Calculated properties

Compound	Space group	Case	Theory	Calculated VBM–CBM gap [eV]
Pb$_3$Cd$_2$S$_5$	#12	-	DFT-HSE06	1.55
CdBe$_2$SeS$_2$	#9	-	DFT-HSE06	3.57
PdAuIn	#166	-	DFT-HSE06	0.00
Cs$_2$NiH$_4$(100)	#139	slab thickness = 12.2 Å	MS0	1.37
TiRuRhZn	-	(110) slab, thickness ~8 Å, Ni replacing the outermost Rh atoms	vdW-DF-cx	0.00
CsCaSbBr6	P312	(11-20) surface, 3.7 Å film	DFT-HSE06	2.99
Ta$_2$WC$_3$(001)	#139	slab thickness = 19.8 Å	DFT-HSE06	0.00
BaMgIn3	I-4m2	(100) surface, 9.5 Å film	vdW-DF-C09	0.00
Ba$_2$CaTaO$_6$	#12	-	HISS	0.00
BaAgAl2	C2/m	-	DFT-HSE06	0.00
LaCuO3	Ama2	(010) surface, 12.7 Å film	DFT-HSE06	2.04
LiTl	Pm-3m	(110) surface, 7.2 Å film	HISS	0.00
Cs$_2$MgI$_4$	#139	-	GW (G0W0@HSE06)	4.93
In$_2$Cu$_2$Sn	#15	-	DFT-PBEsol	0.00
Zn$_2$WCu$_{12}$	#12	-	DFT-HSE06	0.00
TaRhNi$_4$	#216	-	DFT-HSE06	0.00